Q: What does ωB97M-V/SMD//B3LYP-D4 with no outer waters give for aqueous-phase [Fe(C$_7$H$_3$NO$_4$)(H$_2$O)$_3$]+ (distorted octahedral, sextet, ligand bound by 2 carboxyl O and 1 ring N; ligand, in any protonation state: dipicolinate)?
A: The Fe–O(carboxy) WBI is 0.36, the Wiberg bond order of the Fe–N(ring) bond is 0.28, the smallest Fe–O(water) Wiberg bond index (WBI) is 0.22 and the highest Wiberg bond index (WBI) between Fe and a coordinated water molecule is 0.23.